Simulation summary

| compound | symmetry | case | theory | electron work function [eV] |
|---|---|---|---|---|
| cubic double perovskite barium magnesium rhenium oxide(100) surface | - | outermost layer MgReO4, subsurface O | DFT-r2SCAN | 3.75 |
| Ta6MoPt | I4/mmm | (001) surface, ending in half a plane of MoPt over 2 Ta | DFT-r2SCAN | 4.01 |
| TiV15O24(011) surface | No. 1 | outermost layer 4 O, subsurface 4 V, 4 O and TiV3 | DFT-r2SCAN | 3.70 |
| TiNbN2(001) surface | No. 123 | outermost layer TiN, subsurface NbN | DFT-r2SCAN | 3.07 |